D022 MoNi3 (I4/mmm), neutral Mo-on-Ni antisite (site 1 of 2), 36-atom cell, Mo-rich by PET-MAD-S 1.6 (machine-learned potential) -> formation energy 0.93 eV
Si2GeSn (Pmm2), neutral Ge vacancy (next to 4 Si), 32-atom cell, from the pure elements by HSE06 (remark: doubtful: it includes the strain energy of another functional's geometry) -> formation energy 3.81 eV
Ge3Sc (Cmcm), neutral scandium vacancy, Ge-rich limit, 32-atom supercell by PBEsol -> formation energy 1.58 eV
BiCo2O6 (P-31m), neutral bismuth-on-cobalt antisite, 27-atom supercell, referenced to the pure elements by PBEsol (remark: doubtful) -> formation energy 1.61 eV
Cl6K2NaSb (R3), neutral antimony-on-chlorine antisite (site 1 of 2), 30-atom supercell, referenced to the pure elements by PBEsol -> formation energy 3.38 eV
W3MoSi8 (P4/mmm), neutral W vacancy (site 1 of 2), 48-atom cell, from the pure elements by HSE06 (remark: doubtful: it includes the strain energy of another functional's geometry) -> formation energy 4.12 eV
AgSeTeY (Cmm2), neutral silver-on-yttrium antisite (next to 4 Se and 2 Te), 32-atom supercell, referenced to the pure elements by PET-MAD-S 1.6 (machine-learned potential) -> formation energy 5.23 eV
Cs2PdSeTe (Imm2), neutral palladium-on-tellurium antisite, 35-atom supercell, referenced to the pure elements by N12 (remark: doubtful: it includes the strain energy of another functional's geometry) -> formation energy 2.41 eV
BiGaIn6 (P4/mmm), neutral gallium self-interstitial, 32-atom supercell, referenced to the pure elements by LDA (remark: doubtful: it includes the strain energy of another functional's geometry) -> formation energy 0.06 eV
Ga4Ir3RuY2 (P-4m2), neutral gallium vacancy (site 2 of 3), 30-atom supercell, referenced to the pure elements by PBEsol -> formation energy 1.11 eV
Pd7Ta (C2/m), neutral palladium vacancy (next to 8 Pd and 4 Ta), Pd-rich limit, 32-atom supercell by r²SCAN -> formation energy 1.70 eV
S8TaV2W (P3m1), neutral sulfur vacancy (site 6 of 8), 36-atom supercell, referenced to the pure elements by rev-vdW-DF2 -> formation energy 1.51 eV
Al6As3InP4 (R3m), neutral interstitial hydrogen, 42-atom supercell, referenced to the pure elements by LDA (remark: doubtful: it includes the strain energy of another functional's geometry) -> formation energy 1.47 eV
Mg2In3GaO8 (R-3m), neutral Ga vacancy, 56-atom cell, from the pure elements by PET-OMat-S (machine-learned potential) -> formation energy 8.01 eV
AgAl8Ni6Pt (Cmmm), neutral nickel vacancy (site 2 of 3), 32-atom supercell, referenced to the pure elements by AM05 (remark: doubtful: it includes the strain energy of another functional's geometry) -> formation energy 1.31 eV
Ge2MoSi6W3 (C2/m), neutral silicon vacancy (next to 3 Ge, 2 Si and 5 W), 36-atom supercell, referenced to the pure elements by HSE06 (remark: doubtful: it includes the strain energy of another functional's geometry) -> formation energy 2.78 eV